DFT results

isolated Mn adatom on Ag(110) | r²SCAN+rVV10 | shortest adatom–Ag bond length at the global-minimum site: 2.67 Å | height above the topmost atom of the clean surface at the most stable adsorption site: 1.21 Å | QTAIM (Bader) charge at the minimum-energy site: 0.62 e | magnitude of the adatom's Hirshfeld magnetic moment (spin only) at the lowest-energy site: 4.89 μ_B
initially clean MgO(100) in which O is replaced by 2 Cl, 5.7 per square nanometre, recoil ejection of MgCl from the surface, kick along the outward normal to the group MgCl as a whole with ligands that it shared with its neighbours, which has 5 Mg-Cl and 1 Cl-Mg bonds to the surface and whose Mg lies 1.42 Å below the highest atom, 1.41 nm² cell at 0 K, one trajectory after a recoil of 7.92 eV, the departing fragment being the kicked atoms with any ligands that hung on them, less any that have broken away | r²SCAN molecular dynamics | magnetic moment within the departing fragment's atomic spheres at 88.63 fs: 0.00 μ_B | magnetic moment within the departing fragment's atomic spheres at 113.99 fs: 0.00 μ_B | magnetic moment within the departing fragment's atomic spheres at 140.81 fs: 0.00 μ_B | magnetic moment within the departing fragment's atomic spheres at 170.06 fs: 0.00 μ_B | magnetic moment within the departing fragment's atomic spheres at 208.69 fs: 0.00 μ_B | magnetic moment within the departing fragment's atomic spheres at 258.55 fs: 0.00 μ_B
amorphous In-Ga-Zn-O (In:Ga:Zn = 5:1:3), O atom (bonded to 3 In and 1 Zn; to 3 In without the defect; 2.98 Å from the defect) at an O vacancy holding one H (charge -1; as H on metal; the missing O was bonded to 2 In and 2 Zn; nearest metals In at 1.6 Å, In at 2.0 Å, Zn at 2.1 Å, Zn at 3.2 Å and Zn at 3.5 Å) | LAK on r²SCAN geometries (remark: such values missed their lab check; a learned potential made the glass; metals trap two of the electrons, and in HSE06 such forms are almost never as stable as charge +1) | ¹⁷O quadrupole coupling constant (C_Q): 3.07 MHz
amorphous In-Zn oxide (In:Zn = 1:3), Zn atom (bonded to 4 O; 3.19 Å from the defect) at an O vacancy holding two H (charge +2; as one H on metal and a hydroxyl; the missing O was bonded to 4 Zn; nearest metals Zn at 1.9 Å, Zn at 1.9 Å, Zn at 2.1 Å, Zn at 3.2 Å and Zn at 3.4 Å) | LAK on r²SCAN geometries (remark: such values missed their lab check; a learned potential made the glass) | ⁶⁷Zn C_Q: -25.3 MHz